Calculated properties

We ran RPBE on zinc oxide [P6₃mc] (wurtzite, uniaxial compression along [101̄0], all other stress components relaxed) and found that its true compressive stress at 12% compression is 10.9 GPa, its true compressive stress at 14% compression is 11.9 GPa, its true compressive stress at 16% compression is 12.1 GPa and its true compressive stress at 18% compression is 11.7 GPa.